{"compound": "Mg4GeSiO8", "space_group": "No. 156", "system": "cell parameters taken from Mg4SnSiO8", "method": "RS-DDH", "theoretical smallest direct gap [eV]": 7.159}
{"compound": "LaYAl2 intermetallic", "space_group": "No. 38", "method": "DFT (r2SCAN)", "remark": "doubtful: two programs disagree under PBEsol", "mean distance from the Al site to its 2 nearest neighbours [Å]": 2.651}
{"compound": "Ta3Hg", "space_group": "Pm-3n", "method": "HISS", "volume [Å³/atom]": 18}
{"compound": "SbP3O4F4", "space_group": "No. 1", "method": "rVV10", "lowest optical phonon at the zone centre (negative if imaginary) [cm⁻¹]": 49.96}
{"compound": "MgCdSSe", "space_group": "P63mc", "method": "AM05", "mean electron mass [m_e]": 0.15}
{"compound": "LiCd2AlSe4", "space_group": "I-4", "method": "DFT-PBEsol", "volume [Å³/atom]": 25}
{"compound": "Al6As5Sb", "space_group": "No. 115", "method": "r²SCAN+D3(BJ)-ATM", "theoretical smallest direct gap [eV]": 1.419}
{"compound": "tin titanium telluride (SnTiTe4)", "space_group": "No. 10", "system": "at p = 1.5 GPa", "method": "r²SCAN+D3(BJ)", "density of states within about 0.2 eV of the Fermi level [states/eV per atom]": 0.392}